DFT results

IrZnIn (space group Pmmm) by RPBE → adsorption energy of OH calculated with the RPBE functional -0.05 eV, Cl adsorption energy (RPBE) -0.85 eV, ΔE_Cl* − ΔE_OH* from RPBE -0.797 eV
Hf3SnO8 (space group P2) by HSE06 with spin-orbit coupling where it matters, at 300 K → n-type DOS effective mass md* at the HSE06 level 1.08 m₀
alpha-germanium(II) telluride (space group R3m, rhombohedral) by r2SCAN+rVV10 → formation energy -0.04 eV atom⁻¹; vs experiment: formation enthalpy = -33.5 kJ/mol
Bi15YO24 (space group Pm, monoclinic) by r²SCAN → clamped-ion permittivity ε∞ computed with the r2SCAN functional 5.66